Task: estimate the WC result for intermetallic NbPd₂ (space group Immm, orthorhombic).
Answer: density of states within about 0.2 eV of the Fermi energy 0.617 states/eV per atom and ⟨vF⟩ 5.492 10⁵ m/s